{"formula": "Na2LiWO3F3", "sg": "R3", "xc": "DFT-LDA", "remark": "doubtful: it includes the strain energy of another functional's geometry", "mixing enthalpy with respect to R3 Na3WO3F3 and R3 Li3WO3F3 [meV per atom]": 9.902}